DFT results

We ran PBEsol+D3(BJ) on rock-salt BaS (110) (space group Fm-3m, no. 225) (d_slab = 11.4 Å) and found that its calculated band-gap energy is 1.5 eV. As measured, bulk BaS (NaCl type, Fm-3m) has a band gap of 3.81 eV (single crystal, 2 K, indirect, X conduction band to Gamma valence band). We ran GGA-PBEsol on HfSiO4 (space group P63mc, no. 186) and found that its calculated band-gap energy is 4.9 eV. Experimentally, HfSiO4 (amorphous) has a band gap of 6.0 eV.